Simulation summary

r2SCAN meta-GGA run on Ni4Pd (Immm, no. 71) finished: R(450 nm) = 68 %, R(550 nm) = 71 %, R(633 nm) = 72 %, R(650 nm) = 72 %
r2SCAN meta-GGA run on Ca3Rh6Si5 (Pmmn, no. 59) finished: calculated bandgap = 0.0 eV
r2SCAN meta-GGA run on Ti2WFe5B2 (P4/mbm, no. 127) finished: resistivity–mean free path product along the worst axis = 181 ×10⁻¹⁶ Ω m²
r2SCAN meta-GGA run on Mg2CoRuAs2 (Ibam, no. 72) finished: G = 52.8 GPa, elastic modulus (E) = 136 GPa, Poisson ratio (ν) = 0.29, mass density = 6.14 g/cm3, bulk modulus (K) = 108 GPa, universal anisotropy index A^U = 0.26
r2SCAN meta-GGA run on BaTaF7 (P2_1/m, no. 11) finished: K/μ = 1.91, longitudinal sound velocity = 3.68 km s⁻¹, transverse acoustic velocity = 2.04 km s⁻¹, average elastic wave velocity v_m = 2.27 km s⁻¹, Debye temperature T_D = 277 K, theoretical minimum κ_L = 0.72 W/(m·K)
r2SCAN meta-GGA run on TiNb2 (I4/mmm, no. 139) finished: calculated bandgap = 0.0 eV
r²SCAN+U run on RbMn3FeO8 (Cm, no. 8) finished: conduction-band effective mass = 6.00 mₑ
r²SCAN+rVV10 run on CsVCl14 (C2, no. 5) finished: hull distance = 115 meV atom⁻¹, atomisation energy per atom = 2.30 eV/atom, mass density = 2.35 g/cm3
r2SCAN meta-GGA run on Rb2PdF6 (P63mc) finished: hull distance = 0.0 meV atom⁻¹, atomisation energy per atom = 3.55 eV/atom, mass density = 4.35 g/cm3
r2SCAN meta-GGA run on YCu2Ga3 (P6/mmm, no. 191) finished: resistivity–mean free path product along the worst axis = 17.2 ×10⁻¹⁶ Ω m²
r2SCAN meta-GGA run on Y3Pt4Al7 (C2/m, no. 12) finished: width of the hyperbolic frequency range = 0.00 eV, average interband ε₂ between 800 and 2500 nm = 45
r2SCAN meta-GGA run on K3SrF7 (Cm, no. 8) finished: hole effective mass at 7° from [10−1] = 23 mₑ, hole effective mass at 13° from [101] = 45 mₑ
HSE06 hybrid DFT run on Au2TiTe3 (C2/m, no. 12) finished: calculated bandgap = 0.4 eV
r2SCAN meta-GGA run on Y4ZnC2S (P-6m2, no. 187) finished: shortest Y–C bond length = 2.51 Å, shortest Y–S bond length = 2.84 Å, shortest Y–Zn bond length = 3.17 Å
r²SCAN shifted to the HSE06 gap run on Yb2(CN2)3 (R-3c, no. 167) finished: n_∞ = 1.96, electronic contribution to the dielectric constant = 3.84, n at 589 nm = 2.06, Δn (long-wavelength limit) = 0.566, birefringence value (Δn) at λ = 589 nm = 0.632, Abbe number V_d = 11
r2SCAN meta-GGA run on Ba2Ca(VO)2(PO4)4 (Pc) finished: n(O 2p) per atom summed over filled states = 5.0, mean energy of the filled oxygen 2p states measured from the valence band edge = -2.72 eV
r2SCAN meta-GGA run on Zr4CuAs (P4/mcc) finished: DOS at E_F = 0.74 per eV per atom
r2SCAN meta-GGA run on AgCuPS4 (I-4, no. 82) finished: G = 13.1 GPa, elastic modulus (E) = 35.7 GPa, Poisson ratio (ν) = 0.37, mass density = 3.63 g/cm3, bulk modulus (K) = 44.0 GPa, universal anisotropy index A^U = 0.64
r2SCAN meta-GGA run on NdCrS3 (Pnma, no. 62) finished: largest sphere-integrated spin magnetic moment (4f moments omitted) = 2.71 μB, total energy of the lowest non-AM ordering minus that of the lowest AM ordering = -4.0 meV per magnetic atom
r²SCAN+rVV10 run on PtTeBr2 (P-1, no. 2) finished: electron effective mass parallel to the layers = 0.41 mₑ, conduction-band density-of-states effective mass = 0.63 mₑ, CB effective density of states at room temperature = 1.3e+19 cm⁻³, energy distance from the lowest conduction band to the next = 0.22 eV, hole effective mass = 1.1 mₑ, hole effective mass parallel to the layers = 1.2 mₑ
HSE06 hybrid DFT run on BiThNSe2 (P4/nmm, no. 129) finished: calculated bandgap = 0.8 eV
r2SCAN meta-GGA run on Cs2EuF5 (C2/m, no. 12) finished: n(F 2p) per atom summed over filled states = 5.6, mean energy of the filled fluorine 2p states measured from the valence band edge = -2.46 eV
r2SCAN meta-GGA run on Sr2MnPt3Si4 (P-4m2, no. 115) finished: magnetic moment = 0.3 μ_B/atom
r2SCAN meta-GGA run on HfCrGe (I4/mmm) finished: electronic density of states N(E_F) with SO coupling = 0.39 per eV per atom